Computed values

[HSE06 hybrid DFT] TiNiCoAl (F-43m) (remark: doubtful: a missing or small moment may come from starting with too little spin, or none): electronic density of states near the Fermi level (within about 0.2 eV) = 0.642 states/eV per atom, Fermi velocity averaged over the Fermi surface = 3.741 10⁵ m/s, elastic constant C11 = 151.9 GPa, elastic constant C12 = 214.1 GPa, elastic constant C44 = 118.7 GPa
[r2SCAN meta-GGA] triclinic AgMnInTe3 (silver manganese indium telluride) (P1), (100)-plane biaxial strain: +1.5%: length of lattice vector a = 4.494 angstrom, unit-cell edge length b = 6.542 angstrom, cell length c = 7.974 angstrom, crystal density = 5.444 g/cm3, average nearest-neighbour interatomic distance = 2.753 angstrom, min. Ag–1NN distance = 2.790 angstrom
[DFT (PBEsol)] Nb2NiAl3 (P63/mmc): theoretical E_gap = 0.00 eV
[r2SCAN meta-GGA] hexagonal intermetallic MgLaCu2 (P6_3/mmc): electron-phonon resistivity at 300 K = 35.3 uOhm cm
[PET-MAD-S 1.6 (machine-learned potential)] cubic intermetallic BaSrIn (F-43m): lowest zone-center optical phonon frequency (negative if imaginary) = 87.50 cm-1
[DFT (PBEsol)] WAsO4 (Amm2): electronic density of states near the Fermi level (within about 0.4 eV) = 0.395 states/eV per atom, highest Γ-point phonon frequency of the simulation cell = 959.5 cm-1
[r²SCAN+rVV10] trigonal intermetallic Mn2PtNi9 (P-3m1): theoretical E_gap = 0.00 eV
[G0W0+BSE] tetragonal K2AlH5 (potassium aluminum hydride) (P4/mmm): Eb^exc of the direct-exciton ground state = 0.855 eV, index of refraction n at a wavelength of 589 nm accounting for electron-hole attraction = 1.734
[r²SCAN+SOC] tetragonal intermetallic Pd2RhAl (P4/mmm): theoretical E_gap = 0.00 eV
[DFT (PBEsol)] cubic intermetallic ZrPd2Cd (Fm-3m): cell volume per atom = 17.2 Å³ per atom
[DFT (PBEsol)] Cu2CdSnSe3Te (Cm): lowest zone-center optical phonon frequency (negative if imaginary) = 44.33 cm-1
[evGW0@PBEsol] B-V2O5 (C2/c): theoretical E_gap = 3.10 eV; vs measured: V2O5 (Pmmn): band gap = 2.17 eV (n-type, bulk oxide)
[r2SCAN meta-GGA] trigonal SrBePH (P3m1), constrained to the CaBePH lattice: lowest zone-center optical phonon frequency (negative if imaginary) = 230.5 cm-1
[HSE06 hybrid DFT] cubic GeP2 (Pa-3), pressure: 8 GPa: cell volume per atom = 16.2 Å³ per atom
[DFT (PBEsol)] trigonal Zn6S3Se2Te (P3m1), (0001)-plane biaxial strain: +0.75%: theoretical E_gap = 0.30 eV
[r2SCAN meta-GGA] orthorhombic BaCa3BiTe2Br (Immm): cell volume per atom = 35.6 Å³ per atom